DFT results

With B2GP-PLYP-D3(BJ)//ωB97X-D3(BJ), we obtain for the gas-phase dissociative ionization e⁻ + SnCl2(OMe2) → SnCl(OMe2) + Cl⁺ + 2 e⁻ (remark: not checked against measurements) an E_th (thermochemical, 0 K) of 16.98 eV. Calculations on the reaction Si2H6(g) → SiH3* + SiH3* (dissociative adsorption) at two bonded surface atoms (bare Ge and bare Ge) on otherwise H-terminated Ge(110) (1.36 nm² cell) with r²SCAN+rVV10 (remark: not checked against measurements) yield a precursor-state adsorption energy before reaction (negative = bound) of -0.39 eV and a reaction energy ΔE, separated reactants → product of -1.99 eV. With HSE06+D3(BJ)//r²SCAN+rVV10, we obtain for a 6-atom Pt cluster on bare MgO(100) (lowest form found, unreacted with the surface) (remark: the same calculation in r2SCAN+rVV10 missed its lab check) a binding energy per atom relative to isolated adatoms (positive = bound) of 1.18 eV, a mean adsorption energy per atom relative to free atoms (positive = exothermic) of 3.77 eV and a fragmentation energy into adsorbed clusters of 4 and 2 atoms of 2.30 eV. With r²SCAN+rVV10, we obtain for the reaction SiHCl3(g) → SiCl3* + H* (dissociative adsorption) at two neighbouring atoms of a step's edge (bare Si and bare Si) on Si(001)-(2×1) with SB steps lacking rebonded edge atoms and H passivation away from the reaction site (4.73 nm² cell) a Si-Si bond length of the newly formed bond in the product of 2.37 Å and a product-state bond length of the newly formed H–Si bond of 1.49 Å. With scalar-relativistic PBE0, we obtain for a neutral Al atom interacting with a neutral Sr atom in vacuum (lowest electronic state found, head-on collision, by centre-of-mass energy) (remark: not checked against measurements) a closest-approach distance at 1 eV of 2.302 Å, a closest-approach distance at 3 eV of 2.056 Å, a closest-approach distance at 10 eV of 1.682 Å, a closest-approach distance at 30 eV of 1.353 Å, a closest-approach distance at 100 eV of 1.022 Å and a closest-approach distance at 300 eV of 0.733 Å. With r²SCAN+rVV10, we obtain for a 5-atom Au cluster on TiN(111), with a full layer of O in the places of the next N (lowest form found, unreacted with the surface) (remark: this method missed its lab check; a larger cell may hold a lower, longer shape; an idealized termination) an energy per metal atom referenced to the bulk phase of the metal of 1.50 eV and a mean adsorption energy per atom relative to free atoms (positive = exothermic) of 2.32 eV. With r²SCAN+rVV10//rev-vdW-DF2, we obtain for Al(CH3)3 adsorbed on Al-terminated θ-CuAl2(001) precovered with 1.6 acac per nm² (1.83 nm² cell, acac: acetylacetonate) (remark: the same calculation in rev-vdW-DF2 missed its lab check on clean surfaces; the surface itself rearranges; the clean surface's cell may differ in width; it binds differently on the clean surface) a change in adsorption energy relative to the clean surface (positive = weaker binding) of 0.01 eV. Calculations on a Ga atom (neighbours O at 1.80, 1.82, 1.83 and 1.85 Å; nearest metal Ga at 3.01 Å; 4.52 Å from the defect) at interstitial H (charge 0; as unbonded H; nearest metals Ga at 2.4 Å, Ga at 2.7 Å, Ga at 2.8 Å, Ga at 2.9 Å and Ga at 3.0 Å) in amorphous Ga2O3 with r²SCAN (remark: a learned potential made the glass; this form is never the stable one in HSE06) yield a s contribution to the local spin moment in the PAW sphere of 0.001 electrons, a p-orbital spin population in the atom's PAW sphere of 0.002 electrons and a local d spin magnetization in the PAW sphere of 0.001 electrons.